DFT results

An In atom (with a share of the trapped electrons; neighbours O at 2.11, 2.21 and 2.39 Å; nearest metal Ga at 2.97 Å; 1.5 Å from the defect) at an O vacancy (charge 0; the missing O was bonded to 1 In, 1 Ga and 2 Zn; nearest metals In at 1.5 Å, Ga at 1.8 Å, Zn at 2.2 Å, Zn at 2.7 Å and Ga at 3.5 Å) in amorphous InGaZnO4 (cooled at 3 K/ps) was studied in LAK ΔSCF on r2SCAN geometries (remark: not checked against measurements; a learned potential made the glass; includes a lasting rearrangement of the glass), where its ΔBE(In 3d) relative to the In mean in the defect-free film equals -0.26 eV.
Within r2SCAN ΔSCF on r2SCAN+rVV10 geometries, a surface O atom (bonded to Si, and to Si of the adsorbate; 0.4 Å below the adsorbate-free surface's top heavy atom) beside the adsorbed product of the step O-H* + Si(nPr)Cl3 → O-Si(nPr)Cl2* + HCl on am-SiO₂ with a surface OH concentration of 4.1 per nm² (coverage 0.69 per nm²) (remark: its lab check passed, but had no case like this; one small patch, and a learned potential made the glass; the surface is metastable, as it has a lower form; the product may have lower forms) is found to have an O 1s core ionization energy (relative to the vacuum level of the surface with no adsorbate, calibrated using one experimental peak) of 538.21 eV, an oxygen 1s core-electron binding energy shift (ΔCEBE) from the same level in the substrate of 0.01 eV, an initial-state component of the O 1s binding energy shift with respect to the substrate line of 0.04 eV and an O 1s core-level shift from the substrate line (final-state part only) of -0.03 eV.